Simulation summary

[PBEsol+U] 2H delafossite silver aluminate, molybdenum dopant on a silver site (Mo(Ag)), site fraction 1/8: total spin magnetic moment of the cell = 0.946 μB, highest spin magnetic moment among all atomic sites = 0.598 μB
[OFR2] Heusler Co2FeSi, ruthenium dopant on a cobalt site (Ru(Co)), site fraction 1/16 (remark: doubtful): total spin magnetic moment of the cell = 44.25 μB
[r2SCAN+D3(BJ)-ATM] monoclinic Ge2VF8 (C2/m, monoclinic), neutral lithium at an interstitial site (Li(i)), cell size N_atoms = 33: total spin magnetic moment of the cell = 4 μB, highest spin magnetic moment among all atomic sites = 1.557 μB
[LDA] orthorhombic ordered Sr0.5Ca0.5Ga2O4 (Imm2, orthorhombic), neutral fluorine at an interstitial site (F(i)), cell size N_atoms = 28: total spin magnetic moment of the cell = 0.999 μB, highest spin magnetic moment among all atomic sites = 0.686 μB
[r2SCAN+D3(BJ)-ATM] orthorhombic Ba2CuF6 (barium copper fluoride) (Cmce, orthorhombic), neutral vacant fluorine site (Va(F)) (5-fold site), cell size N_atoms = 36: total spin magnetic moment of the cell = 3 μB, highest spin magnetic moment among all atomic sites = 0.732 μB
[r2SCAN] monoclinic InGa5Sb6 (indium gallium antimonide) (P2, monoclinic), titanium dopant on a gallium site (Ti(Ga)) (site 2 of 3), site fraction 1/10: total spin magnetic moment of the cell = 1 μB, highest spin magnetic moment among all atomic sites = 0.936 μB
[r2SCAN+D3(BJ)-ATM] trigonal ordered Mg0.25Zn0.75S0.5Te0.5 (P3m1, trigonal), copper dopant on a magnesium site (Cu(Mg)) (next to 3 S and 1 Te), site fraction 1/6 (remark: doubtful): total spin magnetic moment of the cell = 0.024 μB, highest spin magnetic moment among all atomic sites = 0.011 μB
[WC] Lu2SiO5 (P21/c), Ga substituting for Si, 1 in 4: total spin magnetic moment of the cell = 1 μB, highest spin magnetic moment among all atomic sites = 0.465 μB
[r2SCAN+rVV10] monoclinic Nb3Ni5Sb5 (niobium nickel antimonide) (C2, monoclinic), manganese dopant on a niobium site (Mn(Nb)) (site 1 of 2), site fraction 1/6 (remark: doubtful: the moment doesn't fit the electron count, so bands are partly filled on this k-mesh): total spin magnetic moment of the cell = 2.111 μB, highest spin magnetic moment among all atomic sites = 3.784 μB
[r2SCAN] rhombohedral RbInBiH (rubidium indium bismuth hydride) (R3m, rhombohedral), tellurium dopant on a bismuth site (Te(Bi)), site fraction 1/8 (remark: doubtful: the moment doesn't fit the electron count, so bands are partly filled on this k-mesh): total spin magnetic moment of the cell = 0.556 μB, highest spin magnetic moment among all atomic sites = 0.068 μB
[GAM] triclinic ZnFePO5 (P-1, triclinic), neutral vacant iron site (Va(Fe)) (site 1 of 2), cell size N_atoms = 32: total spin magnetic moment of the cell = 4 μB, highest spin magnetic moment among all atomic sites = 3.397 μB
[r2SCAN] triclinic Ba2LaRuO6 (barium lanthanum ruthenium oxide) (P-1, triclinic), neutral vacant barium site (Va(Ba)), cell size N_atoms = 30 (remark: not the ground state): total spin magnetic moment of the cell = 7 μB, highest spin magnetic moment among all atomic sites = 1.542 μB
[PBEsol] nickel orthosilicate spinel, platinum dopant on a nickel site (Pt(Ni)), site fraction 1/8: total spin magnetic moment of the cell = 13.98 μB, highest spin magnetic moment among all atomic sites = 1.581 μB
[PBEsol] cubic Cs3TeO4F (P-43m, cubic), neutral native fluorine interstitial (F(i)), cell size N_atoms = 36: total spin magnetic moment of the cell = 1 μB, highest spin magnetic moment among all atomic sites = 0.492 μB
[LDA] NbCl3Br (C2/m), neutral Br interstitial, 30-atom cell: total spin magnetic moment of the cell = 1 μB, highest spin magnetic moment among all atomic sites = 0.335 μB
[v2-sregTM] layered LiRhO2, neutral vacant rhodium site (Va(Rh)), cell size N_atoms = 28: total spin magnetic moment of the cell = 3 μB, highest spin magnetic moment among all atomic sites = 0.296 μB
[PBEsol+SOC] fluorite cerium dioxide, carbon dopant on an oxygen site (C(O)), site fraction 1/32: total spin magnetic moment of the cell = 1.998 μB, highest spin magnetic moment among all atomic sites = 0.699 μB, largest absolute orbital contribution to an atom's magnetic moment = 0.148 μB
[PBEsol] monoclinic PbTi3O7 (lead titanium oxide) (P2_1/m, monoclinic), gold dopant on a lead site (Au(Pb)), site fraction 1/4 (remark: doubtful: the moment doesn't fit the electron count, so bands are partly filled on this k-mesh): total spin magnetic moment of the cell = 0.778 μB, highest spin magnetic moment among all atomic sites = 0.351 μB
[SCAN] NiSeO4 (Cmcm), Te substituting for Se, 1 in 6: total spin magnetic moment of the cell = 12 μB, highest spin magnetic moment among all atomic sites = 1.708 μB
[TASK] h-BTO, sodium dopant on a barium site (Na(Ba)) (site 1 of 2), site fraction 1/6: total spin magnetic moment of the cell = 1 μB, highest spin magnetic moment among all atomic sites = 0.205 μB
[r2SCAN+rVV10] wolframite-type indium vanadate (P2/c, monoclinic), tellurium dopant on an indium site (Te(In)), site fraction 1/4: total spin magnetic moment of the cell = 1 μB, highest spin magnetic moment among all atomic sites = 0.691 μB
[PBEsol] tetragonal copper selenophosphate (I-42m, tetragonal), molybdenum dopant on a phosphorus site (Mo(P)), site fraction 1/5: total spin magnetic moment of the cell = 0.959 μB, highest spin magnetic moment among all atomic sites = 0.539 μB
[BEEF-vdW] orthorhombic SrFe2OSe2 (Pmmn, orthorhombic), phosphorus dopant on a selenium site (P(Se)), site fraction 1/8 (remark: not the ground state; doubtful: the moment doesn't fit the electron count, so bands are partly filled on this k-mesh): total spin magnetic moment of the cell = 28.67 μB, highest spin magnetic moment among all atomic sites = 3.355 μB
[r2SCAN] Mo4S5Te3 (Pm), Bi substituting for Te (site 1 of 3), 1 in 6 (remark: doubtful: the moment doesn't fit the electron count, so bands are partly filled on this k-mesh): total spin magnetic moment of the cell = 0.875 μB, highest spin magnetic moment among all atomic sites = 0.240 μB